First-principles data

Crystal	Space group	Theory	Mean atomic volume [Å^3/atom]
C9H9F3N2O3S	No. 4	r2SCAN+rVV10	9.7